{"compound": "rhombohedral BaCa₂LaAg₄", "space_group": "R3̄m, #166", "system": "neutral lanthanum on the calcium site, 32-atom cell", "method": "PBEsol", "density of states within about 0.4 eV of the Fermi energy [states/eV per atom]": 0.720}
{"compound": "orthorhombic Cs₂AuBi", "space_group": "Cmcm, #63", "system": "phosphorus substitutional on bismuth, 1 in 8", "method": "r2SCAN+rVV10", "energy of substitution [eV]": -0.10}
{"compound": "monoclinic Mn₄SnO₈", "space_group": "C2/m, #12", "system": "neutral oxygen vacancy (site 3 of 3), 26-atom cell, from the pure elements", "method": "PBEsol", "remark": "not the ground state", "formation energy [eV]": 3.46}
{"compound": "tetragonal NbPd₁₄Zn", "space_group": "P4/mmm, #123", "method": "PBEsol", "density of states within about 0.4 eV of the Fermi energy [states/eV per atom]": 1.025}
{"compound": "cubic Cu₃Sn", "space_group": "Pm3̄m, #221", "system": "(111) face, 8.8 Å film", "method": "LDA", "electron work function [eV]": 4.84}
{"compound": "NbRuGe", "space_group": "P-6m2", "system": "(11-20) surface, 4.2 Å film", "method": "HSE12", "theoretical VBM–CBM gap [eV]": 0.00}
{"compound": "TlCdInBr₆", "system": "film with its surfaces parallel to the (112̄0) planes, about 10 Å thick, with Cl for the outermost Br", "method": "HISS+SOC", "electron affinity [eV]": 3.78}
{"compound": "orthorhombic Ta₉VGe₆", "space_group": "Amm2, #38", "method": "r2SCAN+SOC", "density of states within about 0.4 eV of the Fermi energy [states/eV per atom]": 0.476}
{"compound": "monoclinic Mg₂La₃Ga₉", "space_group": "C2/m, #12", "system": "neutral magnesium interstitial, 28-atom cell", "method": "r2SCAN", "largest host-atom relaxation distance [Å]": 2.117}
{"compound": "TiTa5Ni2", "space_group": "P-4m2", "method": "r2SCAN", "cell volume per atom [A^3/atom]": 16.0}
{"compound": "orthorhombic GeSiCSn", "space_group": "Pmm2, #25", "method": "r2SCAN", "density of states within about 0.4 eV of the Fermi energy [states/eV per atom]": 0.134}
{"compound": "AlSn4", "space_group": "Ccce", "method": "SevenNet-0 (machine-learned potential)", "remark": "doubtful: it relaxed to a cell whose proportions differ from the given one's by over 8%; without LO-TO splitting", "highest-frequency Γ mode without LO–TO splitting [1/cm]": 196}
{"compound": "orthorhombic Ag₂SiTeSe₂", "space_group": "Imm2, #44", "method": "r2SCAN", "theoretical VBM–CBM gap [eV]": 0.51}
{"compound": "InTe", "space_group": "Fm-3m", "method": "HSE06", "density of states within about 0.4 eV of the Fermi energy [states/eV per atom]": 0.400}
{"compound": "monoclinic BaW₂O₆", "space_group": "C2/m, #12", "method": "PBEsol", "density of states within about 0.4 eV of the Fermi energy [states/eV per atom]": 0.012}
{"compound": "Ni4MnFe3", "space_group": "I4/mmm", "method": "LDA", "Debye temperature ΘD from the average sound velocity [K]": 547.9}